Calculations on ScHfCoSi<sub>2</sub> (C2/m) with r²SCAN yield a D(E<sub>F</sub>) with spin-orbit interaction of 0.41 per eV per atom and a cohesive energy including spin-orbit coupling of 5.62 eV atom⁻¹.
Calculations on MoNiPt<sub>4</sub> (P2/c) with r²SCAN yield a D(E<sub>F</sub>) with spin-orbit interaction of 0.71 per eV per atom.
With r2SCAN+rVV10, we obtain for chromium ditelluride (CrTe<sub>2</sub>) (C2/m) a D(E<sub>F</sub>) with spin-orbit interaction of 0.29 per eV per atom.
With r²SCAN, we obtain for Pd<sub>2</sub>AuAl (P4/mmm) a D(E<sub>F</sub>) with spin-orbit interaction of 0.31 per eV per atom.
Calculations on MgHfNi2 (Fm-3m) with r²SCAN yield a D(E<sub>F</sub>) with spin-orbit interaction of 0.62 per eV per atom and a cohesive energy including spin-orbit coupling of 4.55 eV atom⁻¹.
Calculations on Sr4Au9In13 (P-6m2) with r²SCAN yield a D(E<sub>F</sub>) with spin-orbit interaction of 0.40 per eV per atom.
Calculations on Au<sub>2</sub>Zn<sub>4</sub>Sn (P4<sub>2</sub>/mnm) with r²SCAN yield a D(E<sub>F</sub>) with spin-orbit interaction of 0.33 per eV per atom.
With r²SCAN, we obtain for PtCu<sub>4</sub> (I4/m) a D(E<sub>F</sub>) with spin-orbit interaction of 0.33 per eV per atom and a cohesive energy including spin-orbit coupling of 4.25 eV atom⁻¹.
Calculations on Sc<sub>3</sub>ZrBi<sub>2</sub> (P-4m2) with r²SCAN yield a D(E<sub>F</sub>) with spin-orbit interaction of 0.82 per eV per atom.
With r²SCAN, we obtain for tantalum(IV) oxide (TaO<sub>2</sub>) (I4<sub>1</sub>/amd) a D(E<sub>F</sub>) with spin-orbit interaction of 0.21 per eV per atom and a cohesive energy including spin-orbit coupling of 7.17 eV atom⁻¹.
Calculations on Co<sub>2</sub>PdTe<sub>3</sub> (P2<sub>1</sub>/m) with r2SCAN+rVV10 yield a D(E<sub>F</sub>) with spin-orbit interaction of 0.53 per eV per atom.
With r²SCAN, we obtain for HfCu4Be (R3m) a D(E<sub>F</sub>) with spin-orbit interaction of 0.07 per eV per atom and a cohesive energy including spin-orbit coupling of 4.42 eV atom⁻¹.
Calculations on Au5Ga2Ge2 (C2/m) with r²SCAN yield a D(E<sub>F</sub>) with spin-orbit interaction of 0.37 per eV per atom.
Calculations on Co<sub>2</sub>Rh<sub>5</sub>Pt<sub>5</sub> (C2/m) with r²SCAN yield a D(E<sub>F</sub>) with spin-orbit interaction of 1.09 per eV per atom and a cohesive energy including spin-orbit coupling of 5.16 eV atom⁻¹.
Calculations on Mg<sub>4</sub>Pt<sub>2</sub>Au (R-3m) with r²SCAN yield a D(E<sub>F</sub>) with spin-orbit interaction of 0.33 per eV per atom.
With r²SCAN, we obtain for Ni<sub>6</sub>CuSb (P-6m2) a D(E<sub>F</sub>) with spin-orbit interaction of 0.81 per eV per atom.